Computed values

According to DFT-r2SCAN, La5Os2O12 in C2/m has a B0 of 150 GPa.